Ti3Fe2Pd (space group P4/mmm), (110) surface, 10.1 Å film | TM | work function φ 4.38 eV
tetragonal sodium zinc arsenate (space group I-4, No. 82), (100) surface plane, 5.1 Å slab | r²SCAN | mean nearest-neighbour distance 1.835 Å | z_max − z_min of the slab's atomic positions 3.336 Å | shortest interatomic distance 1.696 Å
rhombohedral Tl2MnSnCl6 (space group R-3, No. 148), (11-20) surface plane, 3.7 Å slab | PBEsol+SOC (remark: not the ground state; doubtful: it includes the strain energy of another functional's geometry) | surface energy σ 0.22 J/m²
Hf2ZrTaS8 (space group C2/m), sheet, 1 layer | r2SCAN+D3(BJ)-ATM | energy of cleavage 0.29 J/m²
tetragonal CrPd9Ag2 (space group P4/mmm, No. 123), point defect Cd_{Pd} (site 1 of 4), sublattice concentration 1/18 | GGA-PBEsol (remark: not the ground state; doubtful) | total magnetic moment per cell 5.919 Bohr magnetons
TaNb14Ir (space group Cmmm), neutral Nb vacancy (site 6 of 6), 32-atom cell, from the pure elements | DFT-LDA (remark: doubtful: it includes the strain energy of another functional's geometry) | defect formation energy 3.65 eV
rhombohedral Ca3Au4Sn (space group R-3m, No. 166), neutral point defect V_{Ca} (14-fold site), 32-atom host supercell, chemical potentials taken from the elemental phases | r²SCAN | defect formation energy 2.09 eV
In3Ga2Sn2 (space group C2/m), (110) surface, 9.1 Å film | OFR2 | work function φ 3.88 eV
rhombohedral Sc4HfAl2 (space group R-3m, No. 166) | r²SCAN | cell length a 4.861 Å | c 21.97 Å | mass density 4.569 g/cm3 | mean nearest-neighbour distance 2.880 Å | shortest interatomic distance 2.821 Å
tetragonal BaIr4Si4 (space group I4/m, No. 87), point defect Al_{Si}, sublattice concentration 1/12 | HSE03 | DOS near E_F (about ±0.4 eV) 0.239 states/eV per atom
tetragonal MoPt9Cu2 (space group P4/mmm, No. 123) | BEEF-vdW | DOS near E_F (about ±0.4 eV) 0.980 states/eV per atom
rhombohedral Y8Sb3PTe4 (space group R-3m, No. 166), neutral point defect V_{Y} (next to 3 Sb and 3 Te), 32-atom host supercell, chemical potentials taken from the elemental phases | SevenNet-l3i5 (machine-learned potential) | defect formation energy 1.60 eV